Calculated properties

compound & space group & case & functional & remark & result \\
\hline
HMnO2 & Pnma & started as Pnma & GGA-PBEsol & not the ground state & magnetization M 1.00 μB per atom \\
CsRbZrF6 & P-3m1 & P-3m1 order with 100% unlike pairs & PET-MAD-S 1.6 (machine-learned potential) & - & formation enthalpy -3.71 eV per atom \\
In₁₂CuAg₂Au & Pmm2 & - & LDA+SOC & - & density of states N(E) averaged over approximately E_F ± 0.4 eV 0.357 states/eV per atom \\
MnNi2O3 & P-3m1 & on the lattice of CuNi2O3 & GGA-PBE & - & average nearest-neighbor distance ⟨d_NN⟩ 2.085 angstrom; mean bond length between the Mn site and its 6 nearest neighbours 2.090 angstrom \\